Simulation summary

Compound; Space group; Case; Theory; Result
pucherite (BiVO4); -; gap: HSE06, wavelength: 589, thickness: 500; r2SCAN with spin-orbit coupling, by independent particles and with the shift to HSE06's gap; "spread of the onset of absorption between polarisations with spin-orbit coupling 0.02 eV; absorption coefficient at 589 nm with spin-orbit coupling 0 per μm; limiting solar efficiency of a film 500 nm thick with spin-orbit coupling 1.0 %; electronic permittivity by independent particles with spin-orbit coupling 5.78; Abbe number with spin-orbit coupling 14.4"
tetragonal Ba3SiO5; #140; gap: HSE06, wavelength: 589, thickness: 500; r2SCAN with spin-orbit coupling, by independent particles and with the shift to HSE06's gap; "spread of the onset of absorption between polarisations with spin-orbit coupling 0.08 eV; absorption coefficient at 589 nm with spin-orbit coupling 0 per μm; limiting solar efficiency of a film 500 nm thick with spin-orbit coupling 0.0 %; electronic permittivity by independent particles with spin-orbit coupling 3.40; Abbe number with spin-orbit coupling 46.9"
hexagonal BaGeTeO6; #188; gap: HSE06, wavelength: 589, thickness: 500; r2SCAN with spin-orbit coupling, by independent particles and with the shift to HSE06's gap; "spread of the onset of absorption between polarisations with spin-orbit coupling 0.03 eV; absorption coefficient at 589 nm with spin-orbit coupling 0 per μm; limiting solar efficiency of a film 500 nm thick with spin-orbit coupling 0.0 %; electronic permittivity by independent particles with spin-orbit coupling 3.21; Abbe number with spin-orbit coupling 48.7"
monoclinic Ag2HgGeSe2S2; #5; gap: HSE06, wavelength: 589, thickness: 500; r2SCAN with spin-orbit coupling, by independent particles and with the shift to HSE06's gap; "spread of the onset of absorption between polarisations with spin-orbit coupling 0.24 eV; absorption coefficient at 589 nm with spin-orbit coupling 10.07 per μm; limiting solar efficiency of a film 500 nm thick with spin-orbit coupling 29.8 %; electronic permittivity by independent particles with spin-orbit coupling 8.08"